First-principles data

CuCoO2 delafossite by PBE -> bulk modulus 182 GPa
Tl2CdO2 (space group P-3m1) by r2SCAN+rVV10 -> bulk modulus 45 GPa
TlSbTe2 (space group C2/m) by r2SCAN+rVV10 -> bulk modulus 28 GPa
In2Po2Te (space group Imm2) by r2SCAN+rVV10 -> bulk modulus 26 GPa
LuPdGa (space group P-62m) by r2SCAN -> bulk modulus 111 GPa
NaMnO2 (space group Cmcm) by r2SCAN+rVV10 -> bulk modulus 63 GPa
Ir2SbAsTe2 (space group P21) by r2SCAN -> bulk modulus 141 GPa
YB3C3 (space group R-3c) by r2SCAN -> bulk modulus 165 GPa